DFT results

Q: What does DFT-r2SCAN give for BaSr3In6Ga2Ge15 (R3)?
A: The formation energy per atom is -0.3 eV/atom.

Task: estimate the DFT-r2SCAN result for Ta2VCo20B6 (Fm-3m).
Answer: magnetic moment 0.8 μB/atom

Task: estimate the DFT-r2SCAN result for RbSnBi (P63mc).
Answer: maximum directional lattice thermal conductivity at room temperature from the Boltzmann transport equation with r2SCAN 1.61 W/m·K

Task: estimate the DFT-r2SCAN result for the (0001) surface of TbFe6Ge4 (R-3m).
Answer: work function 3.7 eV

Task: estimate the DFT-r2SCAN result for ZnGa2HfN4 (Pmn21).
Answer: elastic shear modulus 74 GPa and elastic modulus (E) 194 GPa

Task: estimate the DFT-r2SCAN result for ZnPdO2 (P4_2/mmc).
Answer: density 6.90 g cm⁻³, decomposition energy (negative if stable) 61 meV/atom and cohesion energy 3.84 eV/atom

Q: What does DFT-r2SCAN give for MoPt2-type WPt2?
A: The elastic shear modulus is 149 GPa and the elastic modulus (E) is 386 GPa.

Q: What does DFT-r2SCAN give for Bi4Ta6Nb13O13 (P4mm)?
A: The elastic shear modulus is 75 GPa and the elastic modulus (E) is 195 GPa.

Q: What does DFT-r2SCAN give for the (110) surface of MgAuZn (P4/nmm)?
A: The work function is 4.1 eV.

Task: estimate the DFT-HSE06 result for Cs4NbInP4 (I222).
Answer: magnetic moment 0.0 μB/atom

Task: estimate the DD-r2SCANH with spin-orbit coupling result for CdGa2SiP4 (I-42m).
Answer: calculated band gap E_g 2.2 eV

Task: estimate the HSEsol result for AlAs3Te6 (Pm).
Answer: formation energy per atom -0.1 eV/atom

Q: What does r2SCAN+rVV10 give for the (0001) surface of titanium dichloride (TiCl2) (P6_3/mmc)?
A: The surface energy γ is 0.1 J/m^2.

Q: What does DFT-HSE06 give for layered lithium niobite?
A: The calculated band gap E_g is 2.4 eV.

Q: What does DFT-r2SCAN give for the (1 0 0) surface of K3InP2 (Ibam)?
A: The surface energy γ is 0.2 J/m^2.

Task: estimate the r2SCAN+rVV10 result for Ta2W3Ge2Si8 (P4/nmm).
Answer: bulk modulus K 212 GPa

Task: estimate the r2SCAN+rVV10 result for the (1 1 1) surface of indium monotelluride (InTe) (Fm-3m).
Answer: surface energy γ 0.4 J/m^2

Q: What does r2SCAN with the coupling to phonons give for La3Ni (Pnma)?
A: The electronic heat capacity coefficient γ_el (r2SCAN functional) is 16.10 mJ/(mol K²).

Task: estimate the a photodiode's simulation (drift-diffusion, with HSE06's gap and AMSET on r2SCAN's bands) result for CuSCN (P63mc) (remark: for evenly absorbed light, since the calculation absorbs none).
Answer: photodiode f_3dB 1.55 GHz and saturation photocurrent per unit area 208.0 A/cm²

Task: estimate the DFT-r2SCAN result for Hf2ZrN4 (Cmcm).
Answer: maximum directional lattice thermal conductivity at room temperature from the Boltzmann transport equation with r2SCAN 19.88 W/m·K

Q: What does DFT-r2SCAN give for Ni3PdZn4 (I4/mmm)?
A: The resistivity ρ at 300 K is 4 μΩ cm.

Task: estimate the HSE06 with spin-orbit coupling result for Na8Pd4TeS7 (Cm).
Answer: bandgap calculated using HSE06 with SOC 0.73 eV, HSE06 spin splitting at the valence band maximum 269 meV, coefficient of the k-linear term in the valence-band-edge spin splitting calculated with HSE06 1.76 eV Å, proportion of Rashba-type spin texture at the VB edge calculated with HSE06 50 %, fraction of the valence-band-edge spin texture along a single axis (HSE06) 100 % and overall single-axis fraction of the VBM spin texture (HSE06) 100 %

Q: What does DFT-r2SCAN give for the (1 1 1) surface of ScFePt2 (P4/mmm)?
A: The work function is 4.2 eV.

Q: What does G0W0 from r2SCAN (with r2SCAN's spin-orbit coupling added) give for ZnBe3Te4 (P-43m)?
A: The calculated direct QP gap (G₀W₀+SOC) is 2.86 eV and the smallest vertical gap minus band gap by single-shot GW including spin-orbit effects is 0.00 eV.